Calculated properties

When a Zn atom (neighbours O at 1.91, 1.95, 2.00 and 2.05 Å; nearest metal Zn at 3.00 Å) in amorphous In-Ga-Zn oxide (In:Ga:Zn = 1:1:2) (defect-free, quenched sample 5) is calculated with r2SCAN (remark: not checked against measurements; a learned potential made the glass), the initial-state Zn 1s binding-energy shift (relative to its element's mean in the defect-free film) is -0.16 eV.

When CH3CH2CH2CH on Si-terminated tetragonal WSi2(112) is calculated with rev-vdW-DF2 (remark: this method missed its lab check), the formation energy (against CH4(g) and H2(g)) is 2.24 eV.

We ran r²SCAN+rVV10 on one Hf atom on free-standing 1L 1H-MoS2 with a 21.8°-misoriented 5-7 tilt boundary with Mo-Mo bonds (remark: this method missed its lab check) and found that its binding energy (at its deepest site, against the free atom, positive if bound) is 6.99 eV, its energy relative to the free atom (at the transition state for passing through) is -5.44 eV, its energy relative to bulk Hf (at its deepest site) is -0.31 eV, its energy relative to bulk Hf (at the transition state for passing through) is 1.25 eV, its energy relative to an adatom on the pristine sheet (at its deepest site) is -4.20 eV and its energy relative to an adatom on the pristine sheet (at the transition state for passing through) is -2.64 eV.

We ran transition-state theory on HSE06-D3(BJ)//r²SCAN+rVV10 on the reaction O-H* + HfCp(NMe2)3 → O-Hf(C5H5)(NMe2)2* + HNMe2 (HfCp(NMe2)3 = (cyclopentadienyl)tris(dimethylamido)hafnium) on amorphous WO3 with 4.1 OH per nm² (a model of tungsten's native oxide) (1.46 nm² cell, gas at 10 Pa) (remark: not checked against measurements; an upper limit; one patch of a glass that a learned potential made) and found that its Arrhenius activation energy of desorption of the gaseous product (250 °C) is 0.65 eV and its log10 of the rate constant of desorption of the gaseous product in s⁻¹ (250 °C) is 12.3.

When the reaction O-H* + RuCp2 → O-Ru(C5H5)* + CpH (RuCp2 = bis(cyclopentadienyl)ruthenium) at a full inhibitor layer of bis(dimethylamino)dimethylsilane (bound by SiMe2(NMe2)2 + H* → SiC4H12N* + C2H7N; 2.1 per nm²) on amorphous SiO2 with 4.1 OH per nm² (1.45 nm² cell) is calculated with r²SCAN+rVV10 (remark: an unconfirmed saddle; one patch of a glass that a learned potential made; the slab has a lower form), the reacting H-C distance at the transition state is 1.16 Å, the reacting Ru-O distance at the transition state is 2.93 Å, the reacting O-H distance at the transition state is 1.60 Å, the reacting Ru-C distance at the transition state (shortest of 5) is 2.18 Å and the reacting Ru-C distance at the transition state (longest of 5) is 2.45 Å.

We ran optB88-vdW//rev-vdW-DF2 on the reaction IrCp(CO)2(g) + 23/2 N2O(g) → Ir(s) + 5 CO2(g) + 2 CO(g) + H2(g) + 23/2 N2(g) + 3/2 H2O(g) (remark: this method missed its lab check, putting depositions too far uphill) and found that its electronic reaction energy is -27.09 eV, its reaction free energy with each gas at 1 bar (200 °C) is -33.73 eV, its reaction free energy with each gas at 1 bar (300 °C) is -34.95 eV and its reaction free energy with each gas at 1 bar (400 °C) is -36.19 eV.

When gaseous AlMe(PH3)⁻ (doublet, anion of: methyl(phosphine)aluminium) is calculated with ωB97X-D3(BJ) (remark: more diffuse functions might bind the anion more; the ion is at best metastable), the Hirshfeld charge on the Al atom is -0.46 e, the Hirshfeld charge on the methyl ligand is -0.40 e, the Hirshfeld charge on the phosphine ligand is -0.14 e, the Hirshfeld spin population on the Al atom is 0.58, the Hirshfeld spin population on the methyl ligand is 0.06 and the Hirshfeld spin population on the phosphine ligand is 0.36.

We ran r2SCAN on an O atom (bonded to 1 In, 1 Ga and 2 Zn; 2.83 Å from the defect) at interstitial H (charge +1; as a hydroxyl; nearest metals Zn at 2.5 Å, Zn at 2.5 Å, In at 2.6 Å, Zn at 2.7 Å and In at 2.7 Å) in amorphous In-Ga-Zn-O (In:Ga:Zn = 1:1:4) (remark: not checked against measurements; a learned potential made the glass; includes a lasting rearrangement of the glass; without the cell's charged background, about 0.2 eV higher per unit of positive charge; with the core hole its sign may differ) and found that its initial-state O 1s binding-energy shift (relative to its element's mean in the defect-free film) is 0.15 eV and its initial-state O 1s binding-energy shift (relative to the same atom without the defect) is 0.22 eV.